First-principles data

Within r2SCAN+rVV10, the reaction AsH* → As* + H* (decomposition of an adsorbed fragment; the group's H moves to a surface Ge atom that is two bonds from its site) bridging the two atoms of one dimer (Ge and Ge) on otherwise clean Si(001)-2×1, with its top layer of Ge (2.36 nm² cell) is found to have a d(H–Ge) of the new bond in the product of 1.54 Å.